Simulation summary

Formula & Symmetry & Functional & Result \\
\hline
BaCu$_4$O$_8$SrY & Amm2, no. 38 & r²SCAN & formation energy -1.9 eV atom⁻¹ \\
CaIr2As2 & P3221 & r2SCAN shifted to the HSE06 gap & static index of refraction (electronic only) 5.40; electronic contribution to the dielectric constant 29.1; refractive index at 589 nm 3.83; long-wavelength refractive-index anisotropy 0.546; birefringence value (Δn) at λ = 589 nm 0.991; absorption threshold for vertical transitions at α = 1 μm⁻¹ 0.69 eV \\